DFT results

Crystal & System & Theory & Remark & Reaction energy of the ligand uptake step [eV] \\
\hline
(100)-oriented β-ZrF4 surface & reaction Zr* + F* + CH3COOH(g) → Zr(CH3COO)* + HF(g) at a top Zr atom (originally bonded to 6 F), 1.54 nm² surface cell & RPBE//r2SCAN+rVV10 & not checked against measurements & 0.21 \\
fluorinated α-Al2O3(0001), with 10.2 F per nm² & reaction Al(N2H4)* + N2H4(g) → Al(N2H4)2* at a top Al atom (originally bonded to 3 F and 3 O), in a rebuilt form of the surface, 1.37 nm² cell & rev-vdW-DF2//r2SCAN+rVV10 & not checked against measurements; a state may be metastable; the surface has many rebuilt forms, and lower ones may exist & -1.45 \\